| Formula | System | Method | Remark | Total electron-impact ionization cross section at 70 eV [Å²] | Total electron-impact ionization cross section at 100 eV [Å²] | Total electron-impact ionization cross section at 200 eV [Å²] | Total electron-impact ionization cross section at 500 eV [Å²] | Total electron-impact ionization cross section at 1000 eV [Å²] |
|---|---|---|---|---|---|---|---|---|
| gaseous dmbd | name: 2,3-dimethyl-1,3-butadiene | binary-encounter-Bethe (BEB) theory on G0W0 levels//ωB97X-D3(BJ) | not checked against measurements | 16.2 | 15.6 | 12.3 | 7.11 | 4.29 |
| gaseous CuCl(NMe3) | name: chloro(trimethylamine)copper | binary-encounter-Bethe (BEB) theory on G0W0 levels//ωB97X-D3(BJ) | not checked against measurements | 17.6 | 17.8 | 15.2 | 9.66 | 6.09 |
| gaseous HfH(iPr)3 | name: hydridotriisopropylhafnium | binary-encounter-Bethe (BEB) theory on G0W0 levels//ωB97X-D3(BJ) | not checked against measurements | 33.7 | 32.3 | 25.1 | 14.5 | 8.70 |
| gaseous SeCl(NEt2) | name: chloro(diethylamido)selenium | binary-encounter-Bethe (BEB) theory on G0W0 levels//ωB97X-D3(BJ) | not checked against measurements | 22.0 | 21.1 | 16.4 | 9.41 | 5.66 |
| gaseous SnCpMe3 | name: (cyclopentadienyl)trimethyltin | binary-encounter-Bethe (BEB) theory on G0W0 levels//ωB97X-D3(BJ) | not checked against measurements | 26.8 | 25.5 | 19.7 | 11.3 | 6.76 |
| gaseous ZnMe(hmds) | name: (bis(trimethylsilyl)amido)(methyl)zinc | binary-encounter-Bethe (BEB) theory on G0W0 levels//ωB97X-D3(BJ) | not checked against measurements | 34.2 | 33.1 | 26.4 | 15.7 | 9.59 |
| gaseous SnFI2 | name: fluorodiiodotin | binary-encounter-Bethe (BEB) theory on G0W0 levels//ωB97X-D3(BJ) | not checked against measurements | 15.3 | 14.2 | 10.6 | 5.98 | 3.56 |
| gaseous GaCl(NMe2) | name: chloro(dimethylamido)gallium | binary-encounter-Bethe (BEB) theory on G0W0 levels//ωB97X-D3(BJ) | not checked against measurements | 15.1 | 14.6 | 11.7 | 7.06 | 4.38 |
| gaseous GaMe2(NSi2H6) | name: (disilylamido)dimethylgallium | binary-encounter-Bethe (BEB) theory on G0W0 levels//ωB97X-D3(BJ) | not checked against measurements | 20.3 | 19.4 | 15.2 | 8.97 | 5.50 |
| gaseous Hf(SiCl3)(NMe2)3 | name: tris(dimethylamido)(trichlorosilyl)hafnium | binary-encounter-Bethe (BEB) theory on Hartree-Fock orbitals with an ωB97M-V threshold | not checked against measurements | 38.8 | 37.7 | 29.8 | 17.4 | 10.5 |